{"compound": "Sc9Ga3O2", "space_group": "P-3m1, No. 164", "system": "Pb_Ga (site 2 of 2), sublattice concentration 1/6", "method": "GGA-PBEsol", "D(E) averaged from about 0.4 eV below to about 0.4 eV above E_F [states/eV per atom]": 0.859}
{"compound": "AgZnIn", "space_group": "P3m1", "system": "Mg substituting for In, 1 in 9", "method": "r2SCAN+SOC", "remark": "doubtful", "D(E) averaged from about 0.4 eV below to about 0.4 eV above E_F [states/eV per atom]": 0.284}
{"compound": "Zn3Al2Si3N8", "space_group": "Pm, No. 6", "system": "O_N (site 6 of 8), sublattice concentration 1/16", "method": "r2SCAN+D3(BJ)-ATM", "D(E) averaged from about 0.4 eV below to about 0.4 eV above E_F [states/eV per atom]": 0.184}
{"compound": "Cs2NaErCl6", "space_group": "Fm-3m, No. 225", "system": "Sc_Er, sublattice concentration 1/4", "method": "GGA-PBEsol", "remark": "doubtful: the cells may be in different spin or electronic states, so their differences needn't come from the stated change", "D(E) averaged from about 0.4 eV below to about 0.4 eV above E_F [states/eV per atom]": 0.314}
{"compound": "La2AuGe", "space_group": "P4/mmm", "system": "neutral Au interstitial, 32-atom cell", "method": "GGA-PBEsol", "D(E) averaged from about 0.4 eV below to about 0.4 eV above E_F [states/eV per atom]": 0.805}
{"compound": "SnGeTe3", "space_group": "Ima2, No. 46", "system": "In_Sn, sublattice concentration 1/6", "method": "r²SCAN", "D(E) averaged from about 0.4 eV below to about 0.4 eV above E_F [states/eV per atom]": 0.267}
{"compound": "Ca4Zn3Sn", "space_group": "R-3m, No. 166", "method": "BLYP", "D(E) averaged from about 0.4 eV below to about 0.4 eV above E_F [states/eV per atom]": 0.607}
{"compound": "Zr5Ir3", "space_group": "P63/mcm, No. 193", "method": "r2SCAN+SOC", "D(E) averaged from about 0.4 eV below to about 0.4 eV above E_F [states/eV per atom]": 0.817}
{"compound": "LaIrSb", "space_group": "P31m", "method": "GGA-PBEsol", "D(E) averaged from about 0.4 eV below to about 0.4 eV above E_F [states/eV per atom]": 0.540}
{"compound": "Ti2WGe2", "space_group": "P4/mbm", "method": "LDA", "D(E) averaged from about 0.4 eV below to about 0.4 eV above E_F [states/eV per atom]": 0.466}
{"compound": "Hf3ZrS7Te", "space_group": "P3m1, No. 156", "method": "HISS", "remark": "doubtful", "D(E) averaged from about 0.4 eV below to about 0.4 eV above E_F [states/eV per atom]": 0.112}
{"compound": "TaCoTe2", "space_group": "P21/c, No. 14", "system": "Se_Te (5-fold site), sublattice concentration 1/16", "method": "LDA", "D(E) averaged from about 0.4 eV below to about 0.4 eV above E_F [states/eV per atom]": 0.718}
{"compound": "Ba2MgZn3Si4", "space_group": "P-4m2, No. 115", "system": "La_Ba, sublattice concentration 1/8", "method": "WC", "D(E) averaged from about 0.4 eV below to about 0.4 eV above E_F [states/eV per atom]": 0.241}
{"compound": "Ti5ZnGa2", "space_group": "C2/m", "system": "Al substituting for Zn, 1 in 4", "method": "r2SCAN+D3(BJ)", "D(E) averaged from about 0.4 eV below to about 0.4 eV above E_F [states/eV per atom]": 0.884}
{"compound": "SrIrZn2", "space_group": "R3m", "system": "Ba substituting for Sr, 1 in 8", "method": "r2SCAN+SOC", "remark": "doubtful", "D(E) averaged from about 0.4 eV below to about 0.4 eV above E_F [states/eV per atom]": 0.461}
{"compound": "BaCa3Pd", "space_group": "Pm-3m, No. 221", "system": "V_Ba×, periodic cell with 40 atoms", "method": "HSE", "D(E) averaged from about 0.4 eV below to about 0.4 eV above E_F [states/eV per atom]": 0.742}